Simulation summary

1. the aqueous cleavage of the Ge-Ge bond of Ge(OGeH3)(GeH3)2-GeH3 (a cluster model of germanium under its native oxide) by HF2⁻, 3 further explicit waters, etchant at 1 mol/L, an alternative to the lowest path found, associative path: r²SCAN-D4/SMD//B3LYP-D4 (remark: this method missed its lab check; rough, as a constrained structure stands in for a saddle; ωB97M-V's barriers for Ge and SiGe are far above those from measured etch rates) Gibbs free energy barrier at 25 °C (largest rise from the reactants or any preceding minimum) 127.4 kJ mol⁻¹